Calculated properties

When NbLi2SbO6 (space group R-3, rhombohedral) is calculated with DFT (PBE), the harmonic average of the effective mass of holes over crystal directions is 2.165 mₑ, the G_VRH is 98.35 GPa, the Young's modulus (Voigt–Reuss–Hill average) is 240.3 GPa, the second-order elastic constant C11 is 266.3 GPa and the second-order elastic constant C12 is 54.02 GPa.
When Co3Ge2 (space group P-6m2, hexagonal) is calculated with DFT-LDA (remark: doubtful), the ΔEf is -0.2 eV/atom.
When VHf (space group P-6m2, hexagonal) is calculated with LDA (VWN), the electronic DOS in a window of about ±0.2 eV centered on the Fermi energy is 1.541 states/eV per atom, the Fermi velocity averaged over the Fermi surface is 2.273 10⁵ m/s, the electron spin polarization in an energy window around EF is 34.95 % and the largest local spin magnetic moment μ_spin is 0.870 μ_B.
We ran DFT-LDA on lanthanum yttrium oxide (space group P-3m1, trigonal) and found that its calculated smallest direct gap is 3.652 eV.